{"compound": "Ga2Al2NP3", "space_group": "R3m", "method": "GGA-PBEsol", "remark": "without LO-TO splitting", "highest Γ-point phonon frequency [cm^-1]": 669}
{"compound": "Li1 Na1 Te2 Zn1", "space_group": "No. 156", "system": "(11-20) slab, 8.8 Å film", "method": "MS-B86bl", "remark": "doubtful: it includes the strain energy of another functional's geometry", "specific surface energy [J/m^2]": 0.18}
{"compound": "B1 ZnO", "system": "substitutional Sn impurity at the Zn site, 1 in 27", "method": "r²SCAN", "unit-cell parameter a [angstrom]": 4.305, "average of the 6 shortest interatomic distances from the doping site [angstrom]": 2.276, "relative change in mean atomic volume [%]": 2.652}
{"compound": "Co8 Mn3 Si5", "space_group": "No. 221", "system": "neutral Co on the Si site (site 1 of 3), 32-atom cell", "method": "r²SCAN", "electronic density of states near the Fermi level (within about 0.4 eV) [states/eV per atom]": 0.305, "spin polarization ratio near the Fermi energy [%]": 27.18, "total magnetization of the cell [μB]": 38.98, "maximum local spin moment [μB]": 3.305}